DFT results

With PBE+D3(BJ), we obtain for Sb₂SSeI₂ in P2₁/m, monoclinic (-2.4% uniaxial strain along [001]) (remark: doubtful) a hole mass (harmonic mean over directions) of 1.047 m_e.